DFT results

We ran r2SCAN+rVV10 on ZnTiN2 (space group P21) and found that its atomic volume is 12 Å³ per atom. When Ti4AlO2 (space group P63/mmc) is calculated with r²SCAN, the atomic volume is 13 Å³ per atom. When LaInAs2 (space group P3m1, trigonal) is calculated with r2SCAN+rVV10, the atomic volume is 29 Å³ per atom. We ran HSE06 on nickel stannate (space group R3c, rhombohedral) and found that its atomic volume is 11 Å³ per atom.